amorphous Si3N4 with 4.3 F and 4.3 NH per nm², etch step (*N)SiF3 + H(g) → *NH + SiF3(g) (H• breaking the last Si-N back bond, from the N side; once the site has reacted with 2 HF), at a site with one Si that starts bonded to F at 1.57, F at 1.58, F at 1.58 and N at 1.67 Å, whose 1.67 Å bond breaks, 1.16 nm² cell by r²SCAN+rVV10 (remark: its edge-sharing tetrahedra may be unusually reactive; one patch of a glass that a learned potential made; one site of one small amorphous model; the surface is metastable, as it has a lower form) → computed thin-slab band gap including surface states after the reaction step and removal of any gaseous product 4.21 eV
(10-10) face of GaN with no preadsorbed species, etch step CH3F(g) → CH3 (on 1 N) + F (on 1 Ga) (CH3F breaking its C-F bond), in-plane cell area of 0.99 nm² by HSE06-D3(BJ)//r²SCAN+rVV10 → computed thin-slab bandgap (before the etch step, surface states included) 2.82 eV, vacuum-aligned HOMO level of the starting slab -6.32 eV, lowest unoccupied level of the slab relative to the vacuum level before reaction -3.50 eV, computed electronic gap of the thin slab model at the TS geometry, counting surface states 2.52 eV, computed band gap of the thin slab with adsorbed products, including surface states 2.90 eV
α-quartz SiO2(0001) surface with 9.7 geminal OH groups per nm², etch step (*O)2SiF2 + PF3(g) → (*O)SiF3 + *OPF2 (PF3 breaking the Si-O back bond), in-plane cell area of 1.44 nm² by HSE06-D3(BJ)//r²SCAN+rVV10 → computed thin-slab bandgap (before the etch step, surface states included) 7.41 eV, vacuum-aligned HOMO level of the starting slab -9.11 eV, lowest unoccupied level of the slab relative to the vacuum level before reaction -1.70 eV, computed electronic gap of the thin slab model at the TS geometry, counting surface states 4.66 eV, computed band gap of the thin slab with adsorbed products, including surface states 6.84 eV
Si0.5Ge0.5(100)-(2×1):H (one H per dimer atom), etch step (*Si)2(*SiH)Ge(OH) + H2O(g) + H2O(g) → (*Si)(*SiH)Ge(OH)2 + *SiH + H2O(g) (H2O breaking the Ge-Si back bond, with a second H2O as the proton's relay), fourfold-coordinated Ge, initially 1.81 Å from O and 2.40/2.41/2.46 Å from its Si neighbors, 2.41 Å bond dissociates, 1.22 nm² simulation cell by r²SCAN+rVV10 (remark: its k-points omit Γ, so the gap may be too wide; one random arrangement of the alloy) → computed thin-slab bandgap (before the etch step, surface states included) 1.66 eV, computed electronic gap of the thin slab model at the TS geometry, counting surface states 1.62 eV, computed thin-slab band gap including surface states after the reaction step and removal of any gaseous product 1.76 eV